Computed values

HSE06-D3(BJ)//r2SCAN+rVV10 predicts that the reaction O-H* + RuCp2 → O-Ru(C5H5)* + CpH (RuCp2 = bis(cyclopentadienyl)ruthenium) at a full inhibitor layer of (dimethylamino)trimethylsilane (bound by SiMe3(NMe2) + H* → SiC3H9* + C2H7N; 2.8 per nm²), less one molecule per cell, on amorphous SiO2 surface with an OH density of 4.1 nm⁻² (surface cell area 1.45 nm²) (remark: not checked against measurements; one patch of a glass that a learned potential made; the slab has a lower form) has a ΔE‡ relative to the separated reactants of 1.78 eV, an ETS − EIS, with the adsorbed state as initial state (IS) of 2.56 eV, a shift of the transition-state energy by the inhibitor, inhibited less uninhibited surface, each at its best site of 1.01 eV, an energy change of reaction from isolated reactants to adsorbed products of 0.81 eV and a net reaction energy with reactants and products at infinite separation of 2.16 eV.